DFT results

| crystal | symmetry | system | theory | remark | calculated band gap [eV] | lab value |
|---|---|---|---|---|---|---|
| xenotime-type LuPO4 | - | - | hybrid DFT (HSE06) | - | 8.09 | band gap 8.27 eV (approximate) |
| TaO2(CNO) | C2/m, #12 | - | hybrid DFT (HSE06) | - | 3.27 | - |
| KInCl4 | I41/a | - | hybrid DFT (HSE06) | - | 5.00 | - |
| cesium copper indium sulfide CsCuIn2S4 | P-4m2, #115 | - | hybrid DFT (HSE06) | - | 1.50 | - |
| SiCH2Br2 | Ima2 | - | hybrid DFT (HSE06) | - | 5.44 | - |
| Ba3Ho4O9 | R32 | - | hybrid DFT (HSE06) | 4f levels left out | 4.74 | - |
| InGaS2 | R3m | start: r²SCAN | GW (G0W0@r²SCAN) | - | 2.28 | - |
| NaCa2IO6 | R-3, #148 | - | DFT (r2SCAN) | - | 3.74 | - |
| BaCa(CO3)2 | R32, #155 | - | DD-r²SCANH with spin-orbit coupling | - | 8.51 | - |
| SrRhIr | Imma | - | DFT (r2SCAN) | - | 0.00 | - |
| lutetium niobium nitride LuNbN2 | P63/mmc, #194 | - | DFT (r2SCAN) | - | 0.32 | - |
| KLuMgS3 | Cmcm | - | HSE06+D3 | - | 3.81 | - |